Formula, Space group, System, Method, Remark, Result, experiment
La-Hg-Sn compound La₂Hg₅Sn₃, Cmmm, -, r²SCAN, -, bulk modulus B 52 GPa, -
In₇HfV₇O₂₈(CO₄), Cm, -, PBEsol, -, formation energy per atom -2.09 eV atom⁻¹, -
Co-Pt compound Co₃Pt, Pmma, -, r²SCAN, -, maximum local magnetic moment 2.13 μB; μ_0M_s 1.50 T; abs(P(EF)) 68 %; energy of the lowest non-ferromagnetic order relative to the ferromagnetic state 42 meV per magnetic atom, Co3Pt (phase not stated): saturation magnetisation = 1.382 T
CsGe₄BSe₁₀, I4̄, -, r2SCAN+rVV10, -, formation energy per atom -0.41 eV atom⁻¹, -
tantalum sulfide (Ta₉S), P4/nmm, -, r2SCAN+D4, -, interlayer sliding barrier 12.22 meV/Å^2; sliding barrier ΔE_slide (larger value if there are two inequivalent gaps) 12.22 meV/Å^2, -
calcium plutonium oxide (CaPuO₄), R3̄m, -, PBEsol, -, shear modulus 49 GPa; Young's modulus (Y) 132 GPa, -
Ba₈Ge₁₉WSi₁₂O₇₂, Pm, -, HSE06, -, calculated VBM–CBM gap 2.37 eV, -
Ta-Ga-Al compound TaGaAl₂, I4̄m2, (112) surface plane, r²SCAN, -, vacuum work function 4.34 eV, -
LiGdHg₁₀Se₄S₈(111̄) surface, Pc, -, r2SCAN+rVV10, perhaps lowered by a distortion, surface formation energy 0.42 J/m², -
GeSi₂C₃, Cmc2₁, -, r2SCAN+rVV10, -, volume per atom 10.8 A^3/atom, -
Cs₄Rb₂MgV₂O₈Te, P3̄m1, -, r²SCAN, -, volume per atom 26.4 A^3/atom, -
FeNi2Te, Cmcm, -, r²SCAN, -, mass density 8.18 g/cm³; energy above the convex hull of competing phases 212 meV per atom; cohesive energy (E_coh) 4.01 eV atom⁻¹; Fermi-level density of states 0.52 per eV per atom, -